| crystal | space group | case | method | remark | result |
|---|---|---|---|---|---|
| monoclinic ZrS3 | P2_1/m, no. 11 | Fe at the S position (site 1 of 3), with 4.17% iron | PBEsol+DMFT | - | largest paramagnetic-state d-shell local moment at long times 2.307 μB; largest unscreened (instantaneous) d-shell local moment 2.578 μB |
| PrCoGe3 | I4mm | (100) surface, 4.2 Å film | PBEsol+DMFT | - | largest paramagnetic-state d-shell local moment at long times 0.415 μB; largest unscreened (instantaneous) d-shell local moment 1.447 μB; ratio of the quasiparticle effective mass to the band mass 1.409 |
| tetragonal V2CsS2O | P4/mmm, no. 123 | Fe at the vanadium position, 1/8 substitution | PBEsol+DMFT | - | largest paramagnetic-state d-shell local moment at long times 3.388 μB; largest unscreened (instantaneous) d-shell local moment 3.470 μB |
| orthorhombic RhSr2BaO5 | Immm, no. 71 | - | PBEsol+DMFT | - | largest paramagnetic-state d-shell local moment at long times 0.509 μB; largest unscreened (instantaneous) d-shell local moment 1.387 μB |
| cubic AlFe2Ge | Pm-3m, no. 221 | - | PBEsol+DMFT | - | largest paramagnetic-state d-shell local moment at long times 0.249 μB; largest unscreened (instantaneous) d-shell local moment 1.643 μB |
| tetragonal AlFe2Mn | I4/mmm, no. 139 | - | PBEsol+DMFT | - | largest paramagnetic-state d-shell local moment at long times 2.319 μB; largest unscreened (instantaneous) d-shell local moment 2.784 μB |
| tetrataenite (FeNi) | - | - | PBEsol+DMFT | - | largest paramagnetic-state d-shell local moment at long times 2.234 μB; largest unscreened (instantaneous) d-shell local moment 2.586 μB |
| Co2Ge | P4/nmm | (001) surface, 11.7 Å film | PBEsol+DMFT | - | largest paramagnetic-state d-shell local moment at long times 1.046 μB; largest unscreened (instantaneous) d-shell local moment 1.618 μB; ratio of the quasiparticle effective mass to the band mass 2.243 |
| rhombohedral SnHfMn2O6 | R3, no. 146 | - | PBEsol+DMFT | - | largest paramagnetic-state d-shell local moment at long times 4.843 μB; largest unscreened (instantaneous) d-shell local moment 4.859 μB |
| tetragonal AlTiN | I-4m2, no. 119 | Zr at the Ti position, 1/10 substitution | PBEsol+DMFT | - | largest paramagnetic-state d-shell local moment at long times 0.253 μB; largest unscreened (instantaneous) d-shell local moment 1.568 μB |
| cubic NiMn2Cr | Fm-3m, no. 225 | Au at the Ni position, 1/8 substitution | PBEsol+DMFT | - | largest paramagnetic-state d-shell local moment at long times 2.153 μB; largest unscreened (instantaneous) d-shell local moment 2.818 μB |
| monoclinic V2Mg2O7 | C2/m, no. 12 | P at the O position (4-fold site), 1/21 substitution | PBEsol+DMFT | - | largest paramagnetic-state d-shell local moment at long times 0.106 μB; largest unscreened (instantaneous) d-shell local moment 1.520 μB |
| tetragonal NbTiSe | P4/nmm, no. 129 | sheet, 2-layer | PBEsol+DMFT | - | largest paramagnetic-state d-shell local moment at long times 0.091 μB; largest unscreened (instantaneous) d-shell local moment 1.738 μB; ratio of the quasiparticle effective mass to the band mass 1.142 |
| LiMnPO4 | Cmcm | Fe substituting for Mn, 1 in 4 | PBEsol+DMFT | not the ground state | largest paramagnetic-state d-shell local moment at long times 4.857 μB; largest unscreened (instantaneous) d-shell local moment 4.871 μB |
| tetragonal Cr3Mo2Ta3N4 | P4mm, no. 99 | neutral Mo monovacancy (site 1 of 2), periodic cell with 48 atoms | PBEsol+DMFT | - | largest paramagnetic-state d-shell local moment at long times 2.214 μB; largest unscreened (instantaneous) d-shell local moment 2.759 μB |
| WCr3 | P4/mmm | - | PBEsol+DMFT | - | largest paramagnetic-state d-shell local moment at long times 0.244 μB; largest unscreened (instantaneous) d-shell local moment 2.082 μB |
| hexagonal VNb3S6 | P6_322, no. 182 | Cr at the vanadium position, 1/4 substitution | PBEsol+DMFT | - | largest paramagnetic-state d-shell local moment at long times 2.942 μB; largest unscreened (instantaneous) d-shell local moment 3.220 μB |
| ilmenite NiTiO3 | R-3 | (11-20) surface, 10.0 Å film | PBEsol+DMFT | not the ground state | largest paramagnetic-state d-shell local moment at long times 1.873 μB; largest unscreened (instantaneous) d-shell local moment 1.912 μB |
| gupeiite (Fe3Si) | - | - | PBEsol+DMFT | - | largest paramagnetic-state d-shell local moment at long times 2.303 μB; largest unscreened (instantaneous) d-shell local moment 2.579 μB |
| tetragonal NbTaC2 | I4_1/amd, no. 141 | (001) slab, slab thickness = 4.4 Å | PBEsol+DMFT | - | largest paramagnetic-state d-shell local moment at long times 0.062 μB; largest unscreened (instantaneous) d-shell local moment 1.665 μB; ratio of the quasiparticle effective mass to the band mass 1.036 |
| geikielite (MgTiO3) | R-3 | - | PBEsol+DMFT | - | largest paramagnetic-state d-shell local moment at long times 0.019 μB; largest unscreened (instantaneous) d-shell local moment 1.168 μB |
| trigonal Cu2NiCo | P3m1, no. 156 | Pd at the Co position, with 25% palladium | PBEsol+DMFT | - | largest paramagnetic-state d-shell local moment at long times 1.162 μB; largest unscreened (instantaneous) d-shell local moment 1.707 μB |
| Mn3Sb | - | (111) film, about 9 Å thick, with rhodium in place of the outermost manganese | PBEsol+DMFT | - | largest paramagnetic-state d-shell local moment at long times 2.732 μB; largest unscreened (instantaneous) d-shell local moment 3.116 μB |
| CaCoPdGe2 | I-4m2 | neutral Pd vacancy, 25-atom cell | PBEsol+DMFT | - | largest paramagnetic-state d-shell local moment at long times 0.533 μB; largest unscreened (instantaneous) d-shell local moment 1.480 μB |
| rock-salt CrN | Fm-3m | - | PBEsol+DMFT | not the ground state | largest paramagnetic-state d-shell local moment at long times 2.648 μB; largest unscreened (instantaneous) d-shell local moment 2.902 μB |
| Mn2AlB2 MAB phase | Cmmm | - | PBEsol+DMFT | - | largest paramagnetic-state d-shell local moment at long times 0.504 μB; largest unscreened (instantaneous) d-shell local moment 1.887 μB |
| Heusler GaMnCo2 | Fm-3m, no. 225 | Re at the Ga position, with 25% rhenium | PBEsol+DMFT | - | largest paramagnetic-state d-shell local moment at long times 3.513 μB; largest unscreened (instantaneous) d-shell local moment 3.667 μB |
| tetragonal NbFeBa2O6 | P4/mmm, no. 123 | Hf at the Nb position, 1/4 substitution | PBEsol+DMFT | not the ground state | largest paramagnetic-state d-shell local moment at long times 4.575 μB; largest unscreened (instantaneous) d-shell local moment 4.620 μB |
| tetragonal Ni2MoSi2 | P4/mbm, no. 127 | - | PBEsol+DMFT | - | largest paramagnetic-state d-shell local moment at long times 0.032 μB; largest unscreened (instantaneous) d-shell local moment 1.720 μB |
| tetragonal Co3B | I-42m, no. 121 | - | PBEsol+DMFT | - | largest paramagnetic-state d-shell local moment at long times 0.570 μB; largest unscreened (instantaneous) d-shell local moment 1.541 μB; ratio of the quasiparticle effective mass to the band mass 1.861 |
| Sc2VIr5B2 | P4/mbm | - | PBEsol+DMFT | - | largest paramagnetic-state d-shell local moment at long times 0.750 μB; largest unscreened (instantaneous) d-shell local moment 1.919 μB |
| K2NiPbN6O12 | Fm-3 | neutral O vacancy, 44-atom cell | PBEsol+DMFT | - | largest paramagnetic-state d-shell local moment at long times 1.673 μB; largest unscreened (instantaneous) d-shell local moment 1.792 μB |